unsupported 3-cation-layer (111) slab cleaved from ferroelectric o-HfO2 (Pca21), c as the polar axis, 4 O removed from each side per 45 Å² cell, 2 F added for every O removed by r2SCAN on r2SCAN+rVV10 geometries (remark: not checked against measurements) -> bulk energy of the parent phase with respect to monoclinic P21/c bulk 61.7 meV per cation